the Wannier-Mott model (on r²SCAN's masses and permittivity) gives zinc-blende cadmium(II) selenide in #216 (remark: by the Wannier-Mott model) an E_b (lowest singlet exciton, G0W0 QP levels) of 0.0216 eV.
the Wannier-Mott model (on r²SCAN's masses and permittivity) gives zinc-blende cadmium(II) sulfide in #216 (remark: by the Wannier-Mott model) an E_b (lowest singlet exciton, G0W0 QP levels) of 0.049 eV.